## VNbZr2N4 (space group P1)
SOGGA results
V/N: 10.7 Å^3/atom

## SnZrS4 (space group C2/c)
HSE06+D3 results
V/N: 23.6 Å^3/atom

## Zn2Ag2SrBa (space group P-3m1), point defect Va_Zn⁰, cell size N_atoms = 24
r2SCAN results
mean outward NN displacement Δr around the defect: 0.094 Å
maximum host-atom displacement: 0.097 Å

## Ti8Nb (space group I4/mmm), (110) surface, 18.4 Å film
HSE06 results
calculated energy band gap: 0.00 eV

## Ba2Ga3Ge (space group P6/mmm)
MACE-MPA-0 (machine-learned potential) results
E_form: -0.53 eV per atom

## delafossite AlAgO2 (space group R-3m), point defect P_Al, 1/7 substitution
r2SCAN results
cell parameter a: 2.832 Å
c: 19.34 Å
⟨d_NN⟩ (dopant site, 6-fold coordination): 1.737 Å
relative change in mean atomic volume: 1.832 %

## BiRu2Sc (space group Fm-3m), (110) surface plane, 9.1 Å thick layer
PBEsol+DMFT results
largest persistent d-electron local moment in the paramagnet: 0.130 μB
maximum short-time (τ = 0) d-shell moment: 1.450 μB
quasiparticle mass enhancement 1/Z: 1.164

## PtHfSe3Te (space group Cm), isolated sheet, 2L
r2SCAN results
remark: doubtful
ionization potential (IP): 4.74 eV

## CaPtAl (space group P4/nmm)
r2SCAN results
cell parameter a: 4.242 Å
c: 7.011 Å

## Au12Ge (space group Im-3), Cu substituting for Au, 1 in 24
r2SCAN results
cell parameter a: 7.719 Å
⟨d_NN⟩ (dopant site, 11-fold coordination): 2.816 Å
relative change in mean atomic volume: -1.126 %

## In3La10Sb3 (space group P-62m), point defect In_La⁰ (14-fold site), vs. pure elements, 32 atoms/cell
PET-OMat-S (machine-learned potential) results
E_f: 0.49 eV

## Cd2HgTe3 (space group Pmn21), (010) surface, 13.8 Å film
LDA results
electron affinity: 4.33 eV

## B19 PtV (space group Pmma), (001) surface plane, 4.7 Å thick layer
r2SCAN results
mean NN distance: 2.606 Å
film thickness t from the outermost nuclear positions: 2.833 Å
shortest interatomic distance: 2.606 Å

## Pt6Mg5Ca (space group Cmmm), (010) surface plane, 19.1 Å thick layer
HSE06 results
calculated energy band gap: 0.00 eV

## Rh4Ru (space group I4/m), (001) surface plane, 5.7 Å thick layer
rVV10 results
remark: doubtful: it includes the strain energy of another functional's geometry
surface energy per unit area: 2.78 J m⁻²

## Ga4AsSb3 (space group P-4m2), neutral Sb-on-Ga antisite (next to 2 As and 2 Sb), 32-atom cell, from the pure elements
PBEsol results
E_f: 1.65 eV

## layered perovskite RuSr2O4
HISS results
electronic DOS in a window of about ±0.4 eV centered on the Fermi energy: 0.318 states/eV per atom

## Ni3Nb (space group P63/mmc), (0001) surface plane, 8.5 Å thick layer
r2SCAN results
electronic DOS in a window of about ±0.2 eV centered on the Fermi energy: 0.679 states/eV per atom

## InScS3 (space group Cmc21)
TM results
calculated energy band gap: 1.91 eV

## Na3AlAs2 (space group Ibam)
HSE06+SOC results
calculated max. energy gap near E_F: 1.607 eV
calculated E_LUMO − E_HOMO: 1.607 eV

## 1T-VS2
HSE06+D3(BJ) results
electronic DOS in a window of about ±0.4 eV centered on the Fermi energy: 0.054 states/eV per atom
spin polarization near the Fermi level: 56.55 %
max. atomic spin moment m_s: 1.158 μB

## TiScGe4 (space group Amm2), (010) surface plane, 9.3 Å thick layer
r2SCAN results
electronic DOS in a window of about ±0.2 eV centered on the Fermi energy: 0.588 states/eV per atom

## Ge2MnSe4 (space group R-3m), point defect Fe_Mn, 1/4 substitution
PET-OMat-S (machine-learned potential) results
remark: doubtful: it includes the strain energy of another functional's geometry
energy of substitution: 0.92 eV

## Cd2Ca2P3 (space group C2/m)
HSE06 results
V/N: 22.4 Å^3/atom